When non-polar orthorhombic (Pbcn) HfO2 with Al on 12.5% of the cation sites and F on 6.25% of the anion sites (stress-free, one quasi-random Hf28Al4O60F4 cell) is calculated with r2SCAN+rVV10, the effective coordination number of Al is 5.6, the mean bond length of Al is 1.906 Å, the effective coordination number of Hf is 5.7, the mean bond length of Hf is 2.073 Å, the effective coordination number of O is 2.9 and the mean bond length of O is 2.046 Å.
When tetragonal (P42/nmc) Hf0.5Zr0.5O2 with Dy on 18.8% of the cation sites and compensating vacancies on 4.69% of the O sites (stress-free, one quasi-random Hf13Zr13Dy6O61 cell) is calculated with DFT-LDA (remark: not checked against measurements; the tetragonal cell is distorted, and is tetragonal only on average; nearer to cubic than to tetragonal), the mean optical permittivity is 5.18.
When the reaction SbCl2(NCO)(g) + e⁻ → SbCl(NCO)⁻(g) + Cl(g) is calculated with CCSD(T)//ωB97X-D3(BJ) (remark: not checked against measurements), the thermochemical threshold energy at 0 K is 1.38 eV.
We ran ωB97M-V//ωB97X-D3(BJ) on the complex of InHCl2 with Al(CH3)2Cl formed when InCl3 and AlH(CH3)2 exchange ligands in the gas phase (singlet) (remark: not checked against measurements) and found that its enthalpy at 298 K relative to the separated reactants is -212.7 kJ/mol.
When a parallel bilayer of BN in Ab Bc stacking (sites lettered from the bottom, anions in capitals, in an applied vertical field D/ε0, positive upward, atoms held fixed, steps are vacuum above minus below, without the applied field's own drop) is calculated with rev-vdW-DF2 (remark: not checked against measurements), the electrostatic potential step at -2 V/nm is -705.2 mV, the electrostatic potential step at -1 V/nm is -285.9 mV, the electrostatic potential step at -0.4 V/nm is -34.4 mV, the electrostatic potential step at 0 V/nm is 133.5 mV, the electrostatic potential step at 0.4 V/nm is 301.3 mV and the electrostatic potential step at 1 V/nm is 553.1 mV.
When Cl atom transfer from adsorbed CH3Cl to the Si-terminated NiSi2(111) surface, leaving CH3* is calculated with r2SCAN+rVV10//rev-vdW-DF2 (remark: the same calculation in rev-vdW-DF2 missed its lab check), the activation barrier from the adsorbed reactant is 0.86 eV and the energy of the transition state relative to the gas-phase reactant is 0.60 eV.
When randomly placed Pd atoms on Si sites in hexagonal Pd2 Si1 (space group P-62m, No. 189) (3.2 per 100 lattice sites, or 10% of the Si sites) is calculated with LDA on PBEsol geometries (remark: many defects may have changed form on relaxing), the density of states at the Fermi level is 0.33 states/(eV atom).
When C54 TiSi2(001) under a thin melt-quenched Ru layer (layer of 30 atoms per nm², mean of 2 samples, 157 Å² surface cell, with a the shortest axis and c the longest) is calculated with PBEsol + Boltzmann transport (remark: the same calculation in r2SCAN missed its lab check on pure metals; a learned potential made the layer; the bare face reconstructs in this cell; so thin a layer can crystallize, which makes the result depend on the cell), the diffuseness 1 - p of electron scattering (share of drift momentum lost, 0 if specular) is 0.626, the added resistivity times thickness per surface of a thick film (averaged over current directions) is 10.32 μΩ cm nm, the added resistivity times thickness per surface of a thick film (current along [100]) is 10.88 μΩ cm nm and the added resistivity times thickness per surface of a thick film (current along [010]) is 9.76 μΩ cm nm.
When an In atom (with a share of the trapped electrons; neighbours O at 2.03, 2.21, 2.52 and 2.55 Å; nearest metal Ga at 2.59 Å; 2.82 Å from the defect) at an O vacancy holding one H (charge -1; as H on metal; the missing O was bonded to 3 Ga; nearest metals Ga at 1.8 Å, Ga at 2.0 Å, Ga at 2.3 Å, In at 2.8 Å and Ga at 2.9 Å) in a-In–Ga–Zn–O with cation ratio In:Ga:Zn = 1:4:1 is calculated with r2SCAN meta-GGA (remark: not checked against measurements; a learned potential made the glass; metals trap two of the electrons, and in HSE06 such forms are almost never as stable as charge +1; includes a lasting rearrangement of the glass; without the cell's charged background, about 0.2 eV higher per unit of positive charge; with the core hole its sign may differ), the initial-state In 1s binding-energy shift (relative to its element's mean in the defect-free film) is 0.62 eV and the initial-state In 1s binding-energy shift (relative to the same atom without the defect) is 0.40 eV.
We ran ωB97M-V//ωB97X-D3(BJ) on the gas-phase dissociative ionization e⁻ + SiMe(NMe2)2 → SiMe(NMe2) + NMe2⁺ + 2 e⁻ (remark: not checked against measurements; a ground state's spin is unsure; the ion is taken intact, though it has a lower isomer) and found that its thermochemical threshold energy at 0 K is 10.92 eV.
When an In atom (bonded to 5 O; to 6 O without the defect; 2.70 Å from the defect) at interstitial H (charge -1; as a hydroxyl; nearest metals In at 2.5 Å, In at 2.6 Å, In at 2.6 Å, In at 2.7 Å and Zn at 3.4 Å) in a-In–Ga–Zn–O with cation ratio In:Ga:Zn = 5:1:3 is calculated with HSE06 on r2SCAN geometries (remark: such values missed their lab check, which had only other elements; a learned potential made the glass; it may ionize in a larger cell; metals trap two of the electrons, and in HSE06 such forms are almost never as stable as charge +1; includes a lasting rearrangement of the glass), the quadrupole coupling C_Q of ¹¹⁵In is 195 MHz.
When an adsorbed layer of (CH3)3CN on Al-terminated Al3Ta(110) (1.86 nm² cell) is calculated with rev-vdW-DF2 (remark: the surface itself rearranges; at best metastable in rev-vdW-DF2; may be far too high, as forms that rebuild the surface were set aside), the work function (5.4 per nm²) is 3.27 eV.
We ran harmonic transition-state theory on r2SCAN+rVV10//rev-vdW-DF2 on the reaction cyclo[CH2CH2CH2CH2CHCH]* → cyclo[CH2CH2CH2CHCHCH]* + H* on Si-terminated C49-TiSi2(021) (axes a < c < b) (remark: the same calculation in rev-vdW-DF2 missed its lab check on barriers) and found that its log10 of the forward rate constant in s⁻¹ (200 °C) is 2.8, its log10 of the forward rate constant in s⁻¹ (300 °C) is 4.7, its log10 of the forward rate constant in s⁻¹ (400 °C) is 6.1 and its log10 of the reaction probability per collision from the gas (300 °C) is -1.6.
We ran PBEsol ΔSCF on r2SCAN geometries on an O atom (bonded to 3 Hf at 2.06 to 2.07 Å; 4.1 Å into the amorphous HfO2 from the electrode's outer plane) in a stack of TiN(001)/a-HfO2/TiN(001) MIM structure (remark: atoms' shifts narrowly missed their lab check; one small model of the interface; the stack has a lower, rebuilt form; the oxide's binding energies are probably too high) and found that its core-level O 1s binding energy (from the Fermi level, calibrated to one measured line) is 531.27 eV.
When N2 adsorbed on the hydroxylated (0001) surface of α-Al2O3, with 15.3 bridging OH groups per nm² (coverage 0.73 per nm², intact) is calculated with r2SCAN+rVV10, the shortest nonbonded distance from adsorbate N to surface H is 2.68 Å and the largest change in N-N bond length on adsorption is 0.000 Å.
When the gas-phase reaction SbCl2(NH2) → SbCl2 + NH2 is calculated with ωB97M-V//PBE0-D3(BJ) (remark: not checked against measurements), the bond dissociation enthalpy at 298 K is 281.8 kJ/mol, the Gibbs energy of reaction at 298 K and 1 bar is 237 kJ/mol, the Gibbs energy of reaction at 500 K and 1 bar is 207 kJ/mol and the Gibbs energy of reaction at 700 K and 1 bar is 177 kJ/mol.
When a H interstitial in cubic Al1 Rh1 (space group Pm-3m, No. 221) (most stable site, H next to 2 Rh) is calculated with r2SCAN meta-GGA (remark: rough, from a coarse k-mesh), the relaxation volume is 4.6 Å³.
When interstitial Rh in amorphous Ta75Si25 (relaxed from the largest voids, mean over sites) is calculated with RPBE on r2SCAN geometries (remark: the same calculation in r2SCAN missed its lab check; a learned potential made the glass; single hops understate the barrier to diffusion), the barrier of the easiest single hop is 1.03 eV and the solution energy at the easiest hop's saddle (against bulk Rh) is 0.90 eV.
When the gas-phase ion-pair formation e⁻ + BiBr2 → BiBr⁺ + Br⁻ + e⁻ is calculated with B2GP-PLYP-D3(BJ)//ωB97X-D3(BJ) (remark: not checked against measurements), the thermochemical threshold energy at 0 K is 7.03 eV.
When the FeI2(CO)2⁻ + CO channel of dissociative attachment to FeI2(CO)3 in the gas phase is calculated with PBE0-D3(BJ)//ωB97X-D3(BJ) (remark: not checked against measurements; a ground state's spin is unsure), the thermochemical threshold energy at 0 K is -2.52 eV.
When substitutional Sb on the Si site in sinoite (Si2N2O) (charge 0, spin 1/2, about C1 symmetry, nucleus: N with 2 Si at 1.71 to 1.72 Å and 1 Sb at 1.99 Å, 1.99 Å from the atom with the most spin) is calculated with DD-PBE0 on HSE06 geometries, the isotropic ¹⁴N hyperfine coupling a is 19.2 MHz, the axial ¹⁴N hyperfine coupling b (A∥ = a + 2b) is 3.16 MHz, the quadrupole coupling eQVzz/h of ¹⁴N is -2.65 MHz and the net spin on the atom (in its Voronoi cell) is 0.057 electrons.
When the reaction Si-O + HCl → Si-Cl + H-O of one molecule with one Si-O bond in carbon-doped oxide (SiCOH) with one CH3 for every three Si (amorphous Si30C10O55H30 model) (at one 1.63 Å bond picked for a low product, with the attacked Si bonded to 3 O and 1 C, and the leaving O to 2 Si at an angle of 151° to the bond) is calculated with rev-vdW-DF2 on r2SCAN+rVV10 geometries (remark: not checked against measurements; the glass is a bond-switching model), the energy of the molecule beside the bond before it reacts (relative to the free gas and the empty glass) is -0.05 eV.
We ran DFT (PBEsol) on the Al adatom on Al-terminated A15 Mo3Al(111) (ideal cut, lowest-energy termination) (remark: not checked against measurements; this ideal face wouldn't be stable in equilibrium) and found that its effective formation energy (against the bulk, stoichiometric crystal at 300 °C) is -0.56 eV.
We ran r2SCAN+rVV10 on the band of the rock of SiH2 bonded to Si (mixed with the wag of SiH2 bonded to Si; one mode per cell) at the reacting site after the step Si2H6(g) → Si2H5* + H* (at the two atoms of one dimer (bare Si and bare Si)) on clean Si0.75Ge0.25(001)-2×1 (2.4 nm² cell) (remark: not checked against measurements; this method's intensities are noisy on Si and Ge, and weak ones by twofold or more; the product may have lower forms) and found that its infrared intensity (per cell, field normal to the surface) is 12 km/mol.